formula; space group; theory; remark; formation energy [eV per atom]
ordered In₀.₂Al₀.₈As₀.₂Sb₀.₂P₀.₆; Cm, No. 8; DFT-r2SCAN; -; -0.53
ordered Al₀.₅In₀.₅B₄P₃Sb₂; Pm, No. 6; DFT-HSE06; doubtful: it includes the strain energy of another functional's geometry; 0.05
ordered LiSi₁.₅Ge₀.₅As₃; P1, No. 1; DFT-PBEsol; -; -0.16
Ag₇Cu₃; P4mm, No. 99; r2SCAN+SOC; doubtful: it includes the strain energy of another functional's geometry; 0.06
BeAg2SnTe4; I-4; DFT-HSE06; -; -0.30
Po₆Bi₄As₂Se₃; C2/m, No. 12; SCAN+rVV10; doubtful: it includes the strain energy of another functional's geometry; -0.05
Ge₃SiC; Cm, No. 8; DFT-r2SCAN; -; 0.35
ordered Rb₀.₅K₀.₅CO; Cmcm, No. 63; DFT-r2SCAN; -; -0.96
Cs₂HfBr₂Cl₃I; Fmm2, No. 42; vdW-DF-cx; -; -2.17
BaIr₂BAs; I4mm, No. 107; DFT (LDA); doubtful: it includes the strain energy of another functional's geometry; -0.54
HfPd3Al2; P-3m1; DFT-HSE06; doubtful: it includes the strain energy of another functional's geometry; -0.97
MgTeMoO₆; P2₁2₁2, No. 18; r2SCAN+rVV10; -; -2.10
Co₆Zn₂CdSi₃; Cmmm, No. 65; DFT-r2SCAN; -; -0.19
Fr₃FeF₆; Fm-3m, No. 225; DFT-PBEsol; -; -2.51
Ga₄Al₂PSb₅; R3, No. 146; WC; doubtful: it includes the strain energy of another functional's geometry; -0.14
Ca₃SiO; Imma, No. 74; DFT-PBEsol; -; -1.55